First-principles data

With r2SCAN meta-GGA, we obtain for a (0001) slab of CuY3SiSe7 (space group P63) (remark: may be polar) a surface formation energy of 0.68 J/m^2.
Calculations on Pt8GeB3 (space group P-3m1) with r2SCAN meta-GGA yield a theoretical bandgap energy of 0.00 eV.
With r2SCAN+rVV10, we obtain for Ge2SeS (space group R3m) a bulk modulus of 40 GPa.
With HSE06 hybrid DFT, we obtain for V3(PO4)2 (space group P21/c) an enthalpy of formation of -2.48 eV atom⁻¹.
Calculations on Ca2ScTaO6 (space group R3) with r2SCAN meta-GGA yield a high-frequency relative permittivity of 4.21, a lowest zone-centre optical mode frequency of 154 1/cm and a top of the phonon spectrum at Γ with the LO–TO correction applied of 820 1/cm.
Calculations on Al4Ac (space group P-6m2) with r2SCAN meta-GGA yield a formation energy E_f of the most favorable swap defect between two different elements of 4.35 eV.
With r2SCANh, we obtain for Al16Ga15Ge2As31 (space group R3m) (spin-unpolarized) a D_calc of 4.49 g cm⁻³.
Calculations on the (001) surface of YPd4Cu6Au2 (space group Cm) with r2SCAN meta-GGA yield a surface formation energy of 1.47 J/m^2.
With HSE06 hybrid DFT, we obtain for CdNa2SiS4 (space group I-42m) a theoretical bandgap energy of 2.95 eV.
With r2SCAN meta-GGA, we obtain for TcIn14MgO24 (space group P1) a volume of 12.8 A^3/atom.
With r2SCANh, we obtain for Ca4ZrN4 (space group P-43m) an enthalpy of formation of -0.71 eV atom⁻¹.
Calculations on TaSb3O8 (space group Pc) with HSE06 hybrid DFT yield a theoretical bandgap energy of 3.50 eV.
With a search for hops corrected in HSE06 (with a learned potential, which alone relaxed some or all structures), we obtain for VCsTeO6 (space group Ima2) (ion: Cu, by: interstitial, directions: 1) a HSE06 diffusion barrier for interstitial copper along the most favourable path of 0.29 eV.
With r2SCAN meta-GGA, we obtain for a (1-10) slab of Sr10O17As4 (space group P1) (remark: may be polar) a surface formation energy of 0.75 J/m^2.
With the study of a defect (r2SCAN, against HSE06's band edges, with one trapped carrier's self-interaction removed), we obtain for Na on Be's site in LiBe2InSe4 (space group I-4) a ΔHf of the defect at EF = E_VBM + Eg/2 in its most favorable growth limit of 0.97 eV.
Calculations on Ba3TeS2 (space group P-3m1) with HSE06 hybrid DFT yield a theoretical bandgap energy of 2.29 eV.
With HSE06 hybrid DFT, we obtain for Sn2Ca3Se5 (space group I4/mmm) a theoretical Eg^dir of 0.41 eV and a theoretical band gap including spin-orbit coupling of 0.35 eV.
With r2SCAN meta-GGA, we obtain for ScHfNb2C4 (space group P2/m) a D_calc of 8.06 g cm⁻³, a decomposition energy ΔEd (compound minus competing phases) of -10 meV atom⁻¹, a cohesive energy of the solid of 7.55 eV atom⁻¹ and a N(EF) of 0.22 per eV per atom.
With r2SCAN meta-GGA, we obtain for Nb3CsO8 (space group Cmcm) a magnetic moment per atom of 0.00 μ_B/atom.
With DFT-LDA, we obtain for a (130) slab of MAB phase AlMo2B2 a surface formation energy of 2.82 J/m^2.
Calculations on RuLiO3 (space group C2/c) with r2SCAN meta-GGA yield a magnetic moment per atom of 0.00 μ_B/atom.
With r2SCAN meta-GGA, we obtain for a (100) slab of Ta2Hf5N10 (space group C2/m) an ionisation energy of 4.02 eV.
Calculations on Ba3CeIr2O9 (space group P63/mmc) with r2SCAN meta-GGA yield a decomposition energy ΔEd (compound minus competing phases) of -8 meV atom⁻¹.
With r2SCAN+rVV10, we obtain for Fr6ScSb3 (space group P21/m) a magnetic moment per atom of 0.00 μ_B/atom.